{"compound": "Pb3Cd2S5", "space_group": "C2/m", "method": "HLE17", "theoretical largest energy gap near the Fermi level [eV]": 1.643, "theoretical ε(lowest unoccupied) − ε(highest occupied) [eV]": 1.643}
{"compound": "super-Cmcm indium(III) antimonide", "method": "SOGGA", "theoretical band-gap energy [eV]": 0.00, "experimental value": "InSb (sphalerite, F-43m): band gap = 0.17 eV (300 K, direct)"}
{"compound": "diarsenic trioxide", "space_group": "C2", "system": "Ge_{As}, site fraction 1/12", "method": "r²SCAN+D3(BJ)", "substitution energy E_sub [eV]": 0.62}
{"compound": "Ga7PAs2Sb4", "space_group": "Cm", "system": "Se_{As} (site 2 of 2), site fraction 1/6", "method": "DFT-HSE06", "theoretical ε(lowest unoccupied) − ε(highest occupied) [eV]": 0.000}